Computed values

Compound, Functional, Remark, "ΔE_seg (reference: most stable solute site in bulk W, negative = segregation favored) [eV]"
B diffusion along the Σ19 (116)[1-10] symmetric tilt grain boundary in bcc W, GGA-PBEsol, the same calculation in r2SCAN missed its lab check, -4.04